Calculated properties

With HSE, we obtain for a neutral Ge-on-Si antisite (next to 1 Ge and 3 Si) in SnSiGe2 (P3m1) (32-atom cell, from the pure elements) (remark: doubtful: it includes the strain energy of another functional's geometry) an E_form of -0.12 eV. Calculations on Pd2Te3 (#148) with MACE-MPA-0 (machine-learned potential) yield a formation energy per atom of -0.36 eV atom⁻¹. Calculations on Pd2Au2Zn (#69) with HSE yield a theoretical energy band gap of 0.00 eV. Calculations on PtCu(001) (#141) (thickness t = 9.5 Å) with TM (remark: doubtful: it includes the strain energy of another functional's geometry) yield a surface energy σ of 2.36 J m⁻². With HSE03, we obtain for HfCrP (#189) a cell volume per atom of 14.1 Å³/atom. With DFT-LDA, we obtain for a neutral Cr vacancy in CrSeBr (P3m1) (27-atom cell) (remark: doubtful) a theoretical width of the largest electronic gap close to E_F of 0.278 eV and a theoretical energy gap between occupied and unoccupied states of 0.000 eV. Calculations on Sc6NiZn5 (Cmmm) with PET-OMat-S (machine-learned potential) (remark: without LO-TO splitting) yield an ω_max(Γ) of 236 cm^-1. Calculations on Ga substituting for Sn in Pt2SnSi2 (P63/mmc) (1 in 8) with r²SCAN yield a DOS near E_F (about ±0.4 eV) of 0.280 states/eV per atom. Calculations on CaInN(110) (#129) (thickness t = 10.2 Å) with HSE (remark: doubtful) yield a DOS near E_F (about ±0.2 eV) of 0.122 states/eV per atom. Calculations on CaCu2As2 (#164) with GGA-PBEsol (remark: without LO-TO splitting) yield an ω_max(Γ) of 223 cm^-1. Calculations on the Co_{Mg} defect in magnesium oxide (on 1 of 27 sublattice sites) with GGA-PBEsol yield a net spin magnetisation per cell of 3 μ_B and a largest local magnetic moment (spin contribution) of 2.509 μ_B. Calculations on the Ga_{Si} defect (site 3 of 5) in Sn6GeSi5 (#6) (on 1 of 10 sublattice sites) with GGA-PBEsol yield a DOS near E_F (about ±0.4 eV) of 0.163 states/eV per atom. With vdW-DF, we obtain for the (100) surface of Sr2Mn3As2O2 (I4/mmm) (5.8 Å film) (remark: doubtful: it includes the strain energy of another functional's geometry) a surface energy σ of 1.07 J m⁻². Calculations on Sc4AlInN6 (#65) with GGA-PBEsol yield a cell volume per atom of 11.0 Å³/atom. With SevenNet-l3i5+D3(BJ) (machine-learned potential), we obtain for the V_{Al}[0] defect (site 2 of 5) in Sc2InAl5N8 (#6) (32-atom host supercell, chemical potentials taken from the elemental phases) an E_form of 9.39 eV. Calculations on the Bi_{In} defect in antiperovskite La3InO (on 1 of 8 sublattice sites) with HISS (remark: doubtful) yield a DOS near E_F (about ±0.4 eV) of 0.627 states/eV per atom.